DFT results

crystal  symmetry  system  functional  remark  lattice thermal conductivity at 200 K [W/(m K)]  lattice thermal conductivity at 400 K [W/(m K)]  lattice thermal conductivity at 600 K [W/(m K)]
ZB GaAs  -  P substituting for Ga, [defect] = 1×10²⁰ cm⁻³, q = +2, ignoring scattering from mobile carriers  r²SCAN + T-matrix and Boltzmann transport  this method missed its lab check on dopants that give free carriers; the defect's scattering is probably a little low  48.1  24.5  16.3
cubic diamond (C)  -  H in an interstitial position, neutral charge state, 1 unpaired electron, defect concentration 1 × 10²⁰ cm⁻³  PBEsol (partly with r²SCAN force constants) + T-matrix and Boltzmann transport  the same calculation in r2SCAN missed its lab check; leaves out scattering by the defect's spin or reorientation; from a small supercell, whose images affect the defect strongly  2630  858  609
zinc-blende SiC  -  Gd substituting for C, q = +3, Gd relaxed off-site, no electron–phonon scattering, defect density 1e20 cm⁻³  PBEsol (partly with r²SCAN force constants) + T-matrix and Boltzmann transport  the same calculation in r2SCAN missed its lab check on dopants that give free carriers; the defect's scattering is probably a little low; may not be converged in the phonon mesh; from a small supercell, whose images affect the defect strongly  135  96.8  77.4
wurtzite ZnO  -  Sn substituting for Zn, defects of charge +2 at 1×10²⁰ cm⁻³, no scattering by free electrons or holes, mean over crystal directions  PBEsol (partly with r²SCAN force constants) + T-matrix and Boltzmann transport  the same calculation in r2SCAN missed its lab check on dopants that give free carriers; the defect's scattering is probably a little low; the change in the bonds probably reaches beyond the atoms calculated  47.8  24.1  15.6
wurtzite AlN  P6₃mc, no. 186  Zn substituting for Al, defects of charge -1 at 1×10²⁰ cm⁻³, no scattering by free electrons or holes, mean over crystal directions  PBEsol (partly with r²SCAN force constants) + T-matrix and Boltzmann transport  the same calculation in r2SCAN missed its lab check on dopants that give free carriers; the defect's scattering is probably a little low  225  116  80.8
zinc-blende Ge₀.₅Si₀.₅  -  In substituting for Si, ordered host, 1×10²⁰ defects per cm³ in charge state -1, excluding free-carrier scattering  r²SCAN + T-matrix and Boltzmann transport  this method missed its lab check on dopants that give free carriers; the real, disordered material conducts heat much less well  65.7  38.4  28.8
diamond-cubic Ge  Fd-3m, no. 227  B in an interstitial position, [defect] = 1×10²⁰ cm⁻³, q = +1, ignoring scattering from mobile carriers  PBEsol (partly with r²SCAN force constants) + T-matrix and Boltzmann transport  the same calculation in r2SCAN missed its lab check on dopants that give free carriers; from a small supercell, whose images affect the defect strongly; the host's gap nearly or wholly closes in this functional; the force constants are rough  53.1  26.9  17.9
beta-Ga₂O₃  -  As substituting for Ga, oct. Ga site, uncharged, defect conc. 1E20/cm³, direction-averaged  r²SCAN + T-matrix and Boltzmann transport  this method missed its lab check  26.3  12.3  8.12
zinc-blende InAs  -  H substituting for As, q = +2, H relaxed off-site to a vacancy–interstitial-like geometry, no electron–phonon scattering, defect density 1e20 cm⁻³  r²SCAN + T-matrix and Boltzmann transport  this method missed its lab check on dopants that give free carriers; the defect's scattering is probably a little low; the host's gap nearly or wholly closes in this functional  11.2  6.83  4.99
MgO  Fm-3m  Au on Mg's site, charge +1, 2 unpaired electrons, no free-carrier scattering, 1e20 defects/cm³  r²SCAN + T-matrix and Boltzmann transport  this method missed its lab check on dopants that give free carriers; the defect's scattering is probably a little low; leaves out scattering by the defect's spin or reorientation  49.9  29.0  19.6
zinc-blende BP  -  Zr substituting for B, q = +1, Zr relaxed off-site, no electron–phonon scattering, defect density 1e20 cm⁻³  HSE06 (partly with r²SCAN force constants) + T-matrix and Boltzmann transport  the same calculation in r2SCAN missed its lab check on dopants that give free carriers; from a small supercell, whose images affect the defect strongly  198  103  77.4
alpha-BeO  -  Ge substituting for Be, defects of charge +2 at 1×10²⁰ cm⁻³, no scattering by free electrons or holes, mean over crystal directions  HSE06 (partly with r²SCAN force constants) + T-matrix and Boltzmann transport  the same calculation in r2SCAN missed its lab check on dopants that give free carriers; the defect's scattering is probably a little low  203  132  96.9